Task: estimate the LAK on r2SCAN geometries result for a Ga atom (bonded to 5 O; 3.87 Å from the defect) at an O vacancy holding one H (charge +1; as H on metal; the missing O was bonded to 1 In and 2 Ga; nearest metals Ga at 1.7 Å, Ga at 1.8 Å, In at 2.6 Å, Ga at 3.3 Å and In at 3.7 Å) in indium gallium oxide (amorphous, 1 In per 5 Ga) (remark: such values missed their lab check; a learned potential made the glass).
Answer: ⁷¹Ga quadrupole coupling C_Q (eQV_zz/h) 15.0 MHz

Task: estimate the r²SCAN result for a Ga atom (bonded to 4 O; 3.23 Å from the defect) at interstitial H (charge -1; as a hydroxyl; nearest metals Ga at 2.4 Å, Ga at 2.5 Å, Ga at 2.8 Å, Ga at 3.0 Å and Ga at 3.2 Å) in amorphous Ga-Zn oxide (Ga:Zn = 5:1) (remark: such values missed their lab check; a learned potential made the glass; metals trap two of the electrons; includes a lasting rearrangement of the glass).
Answer: ⁷¹Ga quadrupole coupling C_Q (eQV_zz/h) -13.1 MHz and η (EFG) 0.63

Q: What does r²SCAN give for a Ga atom (bonded to 4 O; 3.27 Å from the defect) at an O vacancy holding two H (charge +2; as one H on metal and a hydroxyl; the missing O was bonded to 3 Ga; nearest metals Ga at 1.8 Å, Ga at 1.9 Å, Ga at 2.3 Å, Ga at 3.0 Å and Ga at 3.7 Å) in Ga2O3 with an amorphous structure (remark: such values missed their lab check; a learned potential made the glass)?
A: The ⁷¹Ga quadrupole coupling C_Q (eQV_zz/h) is 12.0 MHz and the η (EFG) is 0.11.

Task: estimate the r²SCAN result for a Ga atom (bonded to 4 O; 2.87 Å from the defect) at interstitial H (charge -1; as a hydroxyl; nearest metals Ga at 2.4 Å, In at 2.8 Å, Ga at 2.9 Å, Ga at 3.1 Å and Ga at 3.4 Å) in indium gallium oxide (amorphous, 1 In per 2 Ga) (remark: such values missed their lab check; a learned potential made the glass; metals trap two of the electrons, and in HSE06 such forms are almost never as stable as charge +1).
Answer: ⁷¹Ga quadrupole coupling C_Q (eQV_zz/h) -21.3 MHz and η (EFG) 0.51

Q: What does r²SCAN give for a Ga atom (bonded to 4 O; 3.65 Å from the defect) at interstitial H (charge -1; as H on metal; nearest metals In at 1.9 Å, In at 2.0 Å, Ga at 3.0 Å, Ga at 3.2 Å and In at 3.4 Å) in amorphous In-Ga-Zn oxide (In:Ga:Zn = 2:3:1) (remark: such values missed their lab check; a learned potential made the glass; the structure isn't a minimum in HSE06; usually not the lowest form at this charge)?
A: The ⁷¹Ga quadrupole coupling C_Q (eQV_zz/h) is 12.6 MHz and the η (EFG) is 0.22.

Task: estimate the LAK on r2SCAN geometries result for a Ga atom (bonded to 5 O; 3.95 Å from the defect) at an O vacancy (charge 0; the missing O was bonded to 2 Ga and 1 Zn; nearest metals Ga at 1.5 Å, Ga at 1.6 Å, Zn at 1.6 Å, Zn at 3.7 Å and Ga at 3.8 Å) in gallium zinc oxide (amorphous, 2 Ga per 1 Zn) (remark: such values missed their lab check; a learned potential made the glass).
Answer: ⁷¹Ga quadrupole coupling C_Q (eQV_zz/h) -20.0 MHz

Task: estimate the r²SCAN result for a Ga atom (bonded to 4 O; 3.56 Å from the defect) at an O vacancy (charge +2; the missing O was bonded to 3 Ga; nearest metals Ga at 2.4 Å, Ga at 2.8 Å, Ga at 2.9 Å, Ga at 3.2 Å and Ga at 3.3 Å) in amorphous In-Ga-Zn oxide (In:Ga:Zn = 1:4:1) (remark: such values missed their lab check; a learned potential made the glass; includes a lasting rearrangement of the glass; the sign means little, as η is near 1).
Answer: ⁷¹Ga quadrupole coupling C_Q (eQV_zz/h) -19.9 MHz and η (EFG) 1

Task: estimate the HSE06 on r2SCAN geometries result for a Ga atom (bonded to 4 O at 1.78 to 1.91 Å) in indium gallium oxide (amorphous, 2 In per 1 Ga) (melt-quench model no. 7, without defects) (remark: such values missed their lab check; a learned potential made the glass).
Answer: ⁷¹Ga quadrupole coupling C_Q (eQV_zz/h) -24.4 MHz

Q: What does LAK on r2SCAN geometries give for a Ga atom (with a share of the trapped electrons; neighbours O at 1.90, 1.99, 2.02 and 2.04 Å; nearest metal In at 2.85 Å; 1.82 Å from the defect) at an O vacancy (charge 0; the missing O was bonded to 1 In and 2 Ga; nearest metals In at 1.4 Å, Ga at 1.8 Å, Ga at 2.3 Å, In at 3.5 Å and In at 3.5 Å) in amorphous oxide with a metal composition of In:Ga:Zn = 3:1:1 (remark: such values missed their lab check; a learned potential made the glass; it may ionize in a larger cell)?
A: The ⁷¹Ga quadrupole coupling C_Q (eQV_zz/h) is 15.5 MHz and the η (EFG) is 0.79.

Task: estimate the r²SCAN result for a Ga atom (bonded to 4 O; 3.82 Å from the defect) at an O vacancy (charge +2; the missing O was bonded to 3 In; nearest metals In at 2.2 Å, In at 2.3 Å, In at 2.4 Å, Ga at 3.6 Å and Ga at 3.8 Å) in indium gallium oxide (amorphous, 3 In per 1 Ga) (remark: such values missed their lab check; a learned potential made the glass; includes a lasting rearrangement of the glass).
Answer: ⁷¹Ga quadrupole coupling C_Q (eQV_zz/h) -15.2 MHz and η (EFG) 0.44

Q: What does HSE06 on r2SCAN geometries give for a Ga atom (bonded to 4 O at 1.82 to 1.92 Å) in amorphous Ga-Zn oxide (Ga:Zn = 1:2) (defect-free, quenched sample 3) (remark: such values missed their lab check; a learned potential made the glass)?
A: The ⁷¹Ga quadrupole coupling C_Q (eQV_zz/h) is 22.5 MHz.

Q: What does r²SCAN give for a Ga atom (bonded to 4 O; to 5 O without the defect; 3.60 Å from the defect) at an O vacancy (charge +2; the missing O was bonded to 1 In and 2 Ga; nearest metals In at 1.9 Å, Ga at 2.2 Å, Ga at 2.7 Å, Ga at 3.4 Å and Ga at 3.5 Å) in amorphous In-Ga-Zn oxide (In:Ga:Zn = 3:2:1) (remark: such values missed their lab check; a learned potential made the glass; includes a lasting rearrangement of the glass)?
A: The ⁷¹Ga quadrupole coupling C_Q (eQV_zz/h) is -24.1 MHz and the η (EFG) is 0.37.

Task: estimate the HSE06 on r2SCAN geometries result for a Ga atom (bonded to 5 O; 3.37 Å from the defect) at interstitial H (charge +1; as a hydroxyl; nearest metals Zn at 2.5 Å, Ga at 2.5 Å, Zn at 2.5 Å, Zn at 2.6 Å and Ga at 2.8 Å) in amorphous Ga-Zn oxide (Ga:Zn = 1:1) (remark: such values missed their lab check; a learned potential made the glass; includes a lasting rearrangement of the glass).
Answer: ⁷¹Ga quadrupole coupling C_Q (eQV_zz/h) 11.2 MHz

Task: estimate the r²SCAN result for a Ga atom (bonded to 4 O; 2.73 Å from the defect) at interstitial H (charge +1; as a hydroxyl; nearest metals Ga at 2.4 Å, Zn at 2.6 Å, Ga at 2.7 Å, Ga at 3.3 Å and In at 3.4 Å) in amorphous oxide with a metal composition of In:Ga:Zn = 1:2:1 (remark: such values missed their lab check; a learned potential made the glass).
Answer: ⁷¹Ga quadrupole coupling C_Q (eQV_zz/h) 9.1 MHz and η (EFG) 0.89

Q: What does HSE06 on r2SCAN geometries give for a Ga atom (bonded to 4 O; 3.45 Å from the defect) at an O vacancy holding one H (charge -1; as H on metal; the missing O was bonded to 2 In and 2 Ga; nearest metals Ga at 2.3 Å, In at 2.3 Å, Ga at 2.5 Å, In at 2.7 Å and Ga at 2.8 Å) in amorphous In-Ga oxide (In:Ga = 1:1) (remark: such values missed their lab check; a learned potential made the glass; it may ionize in a larger cell; metals trap two of the electrons, and in HSE06 such forms are almost never as stable as charge +1)?
A: The ⁷¹Ga quadrupole coupling C_Q (eQV_zz/h) is 20.3 MHz.

Q: What does r²SCAN give for a Ga atom (bonded to 4 O; 2.74 Å from the defect) at interstitial H (charge -1; as a hydroxyl; nearest metals Zn at 2.5 Å, Zn at 2.6 Å, Ga at 2.7 Å, In at 2.9 Å and Zn at 3.0 Å) in amorphous oxide with a metal composition of In:Ga:Zn = 1:1:2 (remark: such values missed their lab check; a learned potential made the glass; metals trap two of the electrons, and in HSE06 such forms are almost never as stable as charge +1; includes a lasting rearrangement of the glass)?
A: The ⁷¹Ga quadrupole coupling C_Q (eQV_zz/h) is -7.8 MHz and the η (EFG) is 0.74.

Task: estimate the r²SCAN result for a Ga atom (bonded to 4 O at 1.82 to 1.92 Å) in amorphous In-Ga-Zn oxide (In:Ga:Zn = 1:3:2) (defect-free, quenched sample 8) (remark: such values missed their lab check; a learned potential made the glass).
Answer: ⁷¹Ga quadrupole coupling C_Q (eQV_zz/h) 20.5 MHz and η (EFG) 0.80